Q: What does Boltzmann equation in r2SCAN+rVV10 give for rhombohedral Bi2Te3 in R-3m (temperature: 300)?
A: The mean lattice thermal conductivity at 300 K by the Boltzmann equation in r2SCAN is 1.72 W/(m K), the lattice thermal conductivity in its worst direction at 300 K by the Boltzmann equation in r2SCAN is 0.75 W/(m K), the ratio of the best direction's lattice thermal conductivity to the worst's at 300 K by the Boltzmann equation in r2SCAN is 2.95, the mean width of the phonons, as a share of their frequency, at 300 K by the Boltzmann equation in r2SCAN is 2.13 % and the share of the lattice thermal conductivity that is tunnelling between modes at 300 K by the Boltzmann equation in r2SCAN is 5.18 %.
In the lab, Bi2Te3 (R-3m) shows a thermal conductivity of 1.6 W/(m K) (298 K, lattice part).

Q: What does r2SCAN+U give for AlVWO6 in Cmmm, orthorhombic?
A: The calculated least direct gap is 1.06 eV.

Q: What does DFT-HSE06 give for NaCu3Hf2O6 in C2/m, monoclinic?
A: The calculated least direct gap is 3.73 eV.

Task: estimate the Boltzmann equation in PET-MAD, on a structure that the potential relaxed and DFT didn't result for Tl3CuTiTe4 in P2_12_12_1, orthorhombic (temperature: 300).
Answer: mean width of the phonons, as a share of their frequency, at 300 K by the Boltzmann equation in a learned potential 13.68 %